DFT results

Q: What does DFT (LDA) give for IrCo2 in P-3m1 (-1.2% axial strain in the [0001] direction) (remark: not the ground state)?
A: The calculated band gap is 0.00 eV.